Simulation summary

r2SCAN meta-GGA gives tetragonal Al2WN3 (I4/mmm, #139) a ΔE_f of -0.71 eV per atom. r2SCAN meta-GGA gives Suzuki-type Li6MgBr8 (Fm-3m, #225) a ΔE_f of -1.73 eV per atom.